Crystal & System & Functional & Remark & Result \\
\hline
amorphous Si3N4 with 4.3 NH2 and 4.3 NH per nm² & reaction N-H* + Ru(tmm)(CO)3 → N-Ru(CO)3(tmm·H)* (Ru(tmm)(CO)3 = tricarbonyl(trimethylenemethane)ruthenium) at a full inhibitor layer of benzoic acid (bound by PhCOOH + NH2* → C7H5O2* + NH3; 4.3 per nm²), less one molecule per cell,, 1.16 nm² cell, gas at 10 Pa & transition-state theory on optB88-vdW//r²SCAN+rVV10 & not checked against measurements; from a constrained structure, not a true saddle; its edge-sharing tetrahedra may be unusually reactive; one patch of a glass that a learned potential made; the slab has a lower form; the true top may be higher; with estimated vibrations & log10 of the rate constant from the adsorbed state in s⁻¹ at 250 °C -13.4 \\
a-SiO2 with an OH site density of 4.1 sites/nm² & reaction O-[C4H12NSi]* + Ru(EtCp)(dmpd) → O-Ru(EtCp)* + [C4H12NSi]dmpd (Ru(EtCp)(dmpd) = (2,4-dimethylpentadienyl)(ethylcyclopentadienyl)ruthenium) at a full inhibitor layer of bis(dimethylamino)dimethylsilane (bound by SiMe2(NMe2)2 + H* → SiC4H12N* + C2H7N; 2.1 per nm²), less one molecule per cell,, lateral cell area 1.45 nm², under 10 Pa of gas & transition-state theory on optB88-vdW//r²SCAN+rVV10 & not checked against measurements; from a constrained structure, not a true saddle; one patch of a glass that a learned potential made; the reference layer relaxed to a lower form; the slab has a lower form; with estimated vibrations & log10 of the rate constant from the adsorbed state in s⁻¹ at 250 °C -21.6 \\
bare W(110) & reaction [C2H6N]* + Hf(MeCp)2Me(OMe) → Me* + [C2H6N]Hf(MeCp)2(OMe) (Hf(MeCp)2Me(OMe) = methoxo(methyl)bis(methylcyclopentadienyl)hafnium) at a full inhibitor layer of bis(dimethylamino)dimethylsilane (bound by SiMe2(NMe2)2 → SiC4H12N* + C2H6N*; 1.3 per nm²), 1.48 nm² cell, gas at 10 Pa & transition-state theory on optB88-vdW//r²SCAN+rVV10 & not checked against measurements; from a constrained structure, not a true saddle; with estimated vibrations & log10 of the rate constant from the adsorbed state in s⁻¹ at 250 °C -13.4 \\
amorphous Al2O3 with 7.2 OH per nm² & reaction [C2H3O2]* + MoOCl4 → Cl* + [C2H3O2]MoOCl3* at a full inhibitor layer of acetic acid (bound by AcOH + OH* → C2H3O2* + H2O; 5.4 per nm²), less one molecule per cell,, 1.11 nm² cell, gas at 10 Pa & transition-state theory on rev-vdW-DF2//r²SCAN+rVV10 & not checked against measurements; one patch of a glass that a learned potential made; the reference layer relaxed to a lower form; the slab has a lower form; with estimated vibrations & log10 of the rate constant from the adsorbed state in s⁻¹ at 400 °C -1.7 \\
a-HfO2 with an OH site density of 6.7 sites/nm² & reaction APTES → Si(OEt)2(C3H8N)* + OEt* (with further changes of bonds; APTES = (3-aminopropyl)triethoxysilane), lateral cell area 1.19 nm², under 10 Pa of gas & transition-state theory on rev-vdW-DF2//r²SCAN+rVV10 & this method missed its lab check on sticking probabilities; a lower path may exist; one patch of a glass that a learned potential made & log10 of the rate constant from the adsorbed state in s⁻¹ at 250 °C 2.3 \\
bare (0001) face of ruthenium & reaction [C2H5O]* + Hf(MeCp)2Me(OMe) → Me* + [C2H5O]Hf(MeCp)2(OMe) (Hf(MeCp)2Me(OMe) = methoxo(methyl)bis(methylcyclopentadienyl)hafnium) at a full inhibitor layer of ethanol (bound by EtOH → C2H5O* + ½ H2; 5.7 per nm²), lateral cell area 1.57 nm², under 10 Pa of gas & transition-state theory on optB88-vdW//r²SCAN+rVV10 & not checked against measurements; an unconfirmed saddle; with estimated vibrations & log10 of the rate constant from the adsorbed state in s⁻¹ at 250 °C -8.8 \\
Cu2O(100) slab with 5.6 bridge-bonded OH per nm² (native Cu oxide model) & reaction WF6 → WF5* + F* (with one of the surface's OH pulled off it and onto the W in the product's settled form, so that the unit has no bond to the surface), lateral cell area 1.43 nm², under 10 Pa of gas & transition-state theory on rev-vdW-DF2//r²SCAN+rVV10 & this method missed its lab check on sticking probabilities; a lower path may exist; with estimated vibrations & log10 of the rate constant from the adsorbed state in s⁻¹ at 250 °C 6.2 \\
bare Mo(110) & reaction Mo(NtBu)2(NMe2)2 → Mo(NtBu)2(NMe2)* + NMe2* (Mo(NtBu)2(NMe2)2 = bis(tert-butylimido)bis(dimethylamido)molybdenum) at a full inhibitor layer of acetylacetone (enol) (bound by Hacac → C5H7O2* + ½ H2; 3.3 per nm²), 1.54 nm² cell, gas at 10 Pa & transition-state theory on optB88-vdW//r²SCAN+rVV10 & not checked against measurements; from a constrained structure, not a true saddle; with estimated vibrations & log10 of the rate constant from the adsorbed state in s⁻¹ at 250 °C -44.9 \\
bare (111) face of copper & reaction Ta(NMe2)5 → Ta(NMe2)4* + NMe2* (Ta(NMe2)5 = pentakis(dimethylamido)tantalum) at a full inhibitor layer of acetic acid (bound by AcOH → C2H3O2* + ½ H2; 6.7 per nm²), lateral cell area 1.48 nm², under 10 Pa of gas & transition-state theory on optB88-vdW//r²SCAN+rVV10 & not checked against measurements; a surface atom is drawn up, over an unknown barrier; from a constrained structure, not a true saddle; the inhibitors move aside, over an unknown barrier; with estimated vibrations & log10 of the rate constant from the adsorbed state in s⁻¹ at 250 °C -4.6 \\